1. amorphous In-Ga-Zn-O (In:Ga:Zn = 4:2:3), O atom (bonded to 3 In and 1 Zn; 3.80 Å from the defect) at interstitial H (charge -1; as a hydroxyl; nearest metals Zn at 2.5 Å, In at 2.5 Å, In at 2.5 Å, In at 2.7 Å and Zn at 2.9 Å): r2SCAN (remark: not checked against measurements; a learned potential made the glass; it may ionize in a larger cell; metals trap two of the electrons, and in HSE06 such forms are almost never as stable as charge +1; without the cell's charged background, about 0.2 eV higher per unit of positive charge; with the core hole its sign may differ) initial-state O 1s binding-energy shift (relative to its element's mean in the defect-free film) 0.13 eV, initial-state O 1s binding-energy shift (relative to the same atom without the defect) -0.02 eV
2. non-crystalline In-Ga oxide of metal composition In:Ga = 3:1, O atom (bonded to 2 In and 2 Ga; 3.73 Å from the defect) at an O vacancy (charge +2; the missing O was bonded to 1 In and 2 Ga; nearest metals Ga at 2.1 Å, In at 2.3 Å, Ga at 2.8 Å, In at 3.4 Å and Ga at 3.4 Å): r2SCAN (remark: not checked against measurements; a learned potential made the glass; includes a lasting rearrangement of the glass; without the cell's charged background, about 0.2 eV higher per unit of positive charge; with the core hole its sign may differ) initial-state O 1s binding-energy shift (relative to its element's mean in the defect-free film) 1.11 eV, initial-state O 1s binding-energy shift (relative to the same atom without the defect) 0.45 eV